Task: estimate the GGA-PBEsol result for BaHgSe₂ in Amm2, #38 (remark: doubtful).
Answer: static dielectric constant 15.0

Q: What does GGA-PBEsol give for TiNb₅N₃ in Cm, #8?
A: The resistivity at 300 K is 24.0 μΩ cm.

Task: estimate the r2SCAN+rVV10 result for Ba3SrGa4Si4 in P-6m2 (remark: doubtful: it includes the strain energy of another functional's geometry).
Answer: formation energy -0.56 eV/atom

Q: What does GGA-PBEsol give for HfTaGaC in P3̄m1, #164?
A: The resistivity at 300 K is 31.2 μΩ cm.

Q: What does r²SCAN give for MnPd₂PtO₆ in Cmmm, #65?
A: The density of states within about 0.2 eV of the Fermi level is 0.371 states/eV per atom, the spin polarisation near the Fermi level is -6.79 % and the largest spin moment on one atom is 4.141 μB.

Task: estimate the PET-OMat-S (machine-learned potential) result for ScGaAlN3 in I4mm.
Answer: lowest optical phonon at the zone centre (negative if imaginary) 98.51 cm⁻¹

Task: estimate the evGW0@r2SCAN result for Ba₅AsP₇ in Cm, #8 (fixed Ca₅AsP₇ cell).
Answer: calculated smallest direct gap 0.794 eV

Q: What does HISS give for Sc₂NiAl in Pmm2, #25?
A: The volume is 17.8 Å³/atom.